Simulation summary

GePt<sub>3</sub>Y<sub>2</sub> (R-3m) / r²SCAN / formation enthalpy -1.1 eV per atom